| crystal | case | functional | remark | activation barrier from the adsorbed state [eV] | apparent barrier (transition state vs. separated reactants) [eV] |
|---|---|---|---|---|---|
| OH-terminated amorphous SiO<sub>2</sub> (4.1 OH nm⁻²) | reaction O-H* + MoOF4 → O-MoOF3* + HF, surface cell area 1.45 nm² | HSE06-D3(BJ)//r2SCAN+rVV10 | r2SCAN+rVV10 missed its lab check on barriers; one patch of a glass that a learned potential made; the slab has a lower form | 0.48 | -0.51 |